Simulation summary

Task: estimate the RPBE//r2SCAN+rVV10 result for the reaction O-Hf(C5H5)(NMe2)2* + H2O → O-Hf(NMe2)2(OH)* + CpH (co-reactant's ligand exchange; following O-H* + HfCp(NMe2)3 → O-Hf(C5H5)(NMe2)2* + HNMe2; the grafted Hf is bonded to one O of the surface) on α-cristobalite SiO₂(101) with single silanols (one OH per surface Si) at 4.9 per nm² (1.63 nm² supercell) (remark: r2SCAN+rVV10 missed its lab check on barriers; a higher saddle may lie on the way).
Answer: activation energy from the adsorbed state 1.09 eV, ETS − E(separated reactants) 0.74 eV and activation energy of the reverse reaction starting from the adsorbed products 0.98 eV